Computed values

| crystal | space group | case | theory | remark | result |
|---|---|---|---|---|---|
| H2* → 2 H* on Si-terminated NiSi2(111) at 7.8 Cl nm⁻² precoverage | - | periodic surface cell of 1.15 square nanometres | optB88-vdW//rev-vdW-DF2 | the same calculation in rev-vdW-DF2 missed its lab check on clean surfaces' barriers; a stray imaginary mode, so a lower structure may lie near; DFT didn't follow the whole path | activation energy (Ea) relative to the adsorbed reactant state 1.18 eV; ETS − E(separately adsorbed products) 0.77 eV; transition-state energy relative to the gas-phase reactant 1.12 eV |
| cubic RuAl (ruthenium aluminide) | No. 221 | F-O pair (F off-centre on a vacant Ru site and interstitial O), CsCl-type structure, 108-site supercell | PBEsol on rescaled r2SCAN geometries | not checked against measurements; may include binding to the vacancy beside F | binding energy (most stable structure identified, positive for attraction and negative for repulsion) 1.178 eV |
| BN | F-43m | C on B's site next to a vacancy of N, charge +1, C3v symmetry, atom: the defect's C, with 3 N as neighbours | PBEsol at r2SCAN's lattice | - | largest wavenumber from the one-atom partial Hessian (rest of the lattice frozen) 916 cm-1 |
| diffusion of the pair of substitutional Ag and a vacancy on Si sites along the (211) twin boundary in C11b MoSi2 | - | - | r2SCAN | not checked against measurements | migration barrier along [1-20] 2.38 eV; migration barrier along [21-5] 2.38 eV; migration barrier along the easiest direction, referenced to bulk 1.48 eV |
| β-ZrF4(100) bearing one additional ZrF4 unit | - | reaction Zr(NH2)3* + F* → ZrF(NH2)3(g) at the added Zr atom (originally bonded to 6 F), in-plane supercell area: 1.54 nm2 | r2SCAN+rVV10 | not checked against measurements; a state may be metastable | desorption energy of the etching product 3.51 eV |
| tetragonal Al3Ru2 | No. 139 | free-standing 1.34 nm diameter [100] nanowire, 32-atom Al19Ru13 repeat unit | r2SCAN | magnetic here, unlike the bulk, perhaps spuriously; its moments gain little, and may vanish with more k-points; another spin state competes | density of states at the Fermi level 0.363 states/(eV atom) |
| 4H-SiC | P63mc | Mg on Si's site next to interstitial C, on the quasi-cubic site of Si, net spin 1 μB at charge +1 and 0 μB at charge 0, in a metastable form at charge 0 | r2SCAN | it has rearranged away from the named sites; this method missed its lab check | (+1/0) level relative to the valence band maximum 0.78 eV; (+1/0) level's depth below the conduction band minimum 1.82 eV |
| O diffusion along the coincidence interface of Ru(0001) with Ti-terminated TiN(111) | - | matched at 16:13 surface cells, rotated by 13.9°, TiN strained by 0.3% and 0.3% | r2SCAN | this method missed its lab check; an idealized interface | O interstitial migration barrier along [2-1-10] 1.75 eV; O interstitial migration barrier along [01-10] 1.75 eV |
| CHCH2NH2(ads) → CCH2NH2(ads) + H(ads) on CoSi2(110) with mixed Co/Si termination | - | - | optB88-vdW//rev-vdW-DF2 | the same calculation in rev-vdW-DF2 missed its lab check; a much lower path may exist | activation energy (Ea) relative to the adsorbed reactant state 1.49 eV |
| AlSb (F-43m) with a substitutional oxygen concentration of 1.1×10²¹ cm⁻³ (6.25% of the antimony sublattice) | - | periodic neutral dopants, r2SCAN+rVV10 lattice of the undoped material, dopant site symmetry 3m, SOC not included | r2SCAN | not checked against measurements | change in energy on doping of the lowest minority-spin level arising from the splitting of the conduction band edge 0.049 eV; spectral weight of the lowest level of the split conduction band edge (minority spin) 71 %; shift of the second-lowest minority-spin CBM-derived level upon doping 0.251 eV; minority-spin spectral weight of the second-lowest level of the split conduction band edge 8 % |
| bare monoclinic-phase HfO2 (-111) substrate | - | Cl atom (bonded to 2 Hf of the surface) of reacted SiH3Cl (split into SiH3 (on O) and Cl (on Hf)), surface concentration Γ = 0.76 nm⁻² | PBEsol ΔSCF on r2SCAN+rVV10 geometries | its lab check passed, but had no case like this; other products may be lower | EB(Cl 2p3/2) (adsorbate-free surface E_vac = 0, calibrated to one experimental line) 203.47 eV |
| otherwise clean GaN(10-10) | - | reaction N2H4(g) + Cl* → N2H3* + HCl(g) (exchange with a surface group; the molecule's H atom bonds to the surface group's Cl atom, and the rest of the molecule stays on the surface) at a surface Ga atom, a neighbouring N bears H, 1.32 nm² cell | HSE06-D3(BJ)//r2SCAN+rVV10 | not checked against measurements; a lower path may exist; the products lie above the transition state; the saddle covers only part of the step; the saddle may be that of another motion | Ea from the adsorbed state 1.74 eV; ΔE‡ measured from the infinitely separated reactants -0.55 eV; maximum uphill energy along the full pathway through desorption, from any state to any later one 2.83 eV |
| otherwise H-covered AlN(0001) | - | reaction SiH3* + H* → SiH4(g) (recombinative desorption) at two neighbouring top atoms (Al-SiH3 and Al-H), H on three top atoms in four, 1.00 nm² cell | ωB97M-V//r2SCAN+rVV10 | not checked against measurements | reaction energy to the separated products 3.38 eV |
| B–O bond breaking by HF2⁻(aq) in the B(OH)2-OSi(OH)3 cluster model of borosilicate glass | - | no added explicit water, 1 mol L⁻¹ etchant, associative reaction path | LC-ωPBE-D3(BJ)/SMD//B3LYP-D4 | this method missed its lab check; the change with temperature is unreliable; with so few waters the barrier may be far off | log10 of the reaction rate per bond in 1/s from the Eyring equation at 80 °C with 1 M etchant 4.0 |
| diffusion of the interstitial H along the coincidence interface of tetragonal MoSi2(110) with two sheets of graphene | - | 4:13 surface unit cell match, twist angle 13.9°, graphene strain 2.1% and 1.8% | RPBE+D4 | the same calculation in r2SCAN missed its lab check; an idealized interface | migration barrier along [-111] 0.64 eV; migration energy in the plane, orthogonal to [-111] 0.64 eV; migration barrier along the easiest direction, referenced to bulk 0.17 eV; migration barrier in the easiest direction minus the bulk's, plus the segregation energy -0.87 eV |
| (100) surface of body-centred tetragonal (P42/mnm) ZnO | - | clean, best (lowest-energy) termination found | r2SCAN+rVV10 | not checked against measurements | surface free energy 0.92 J/m2 |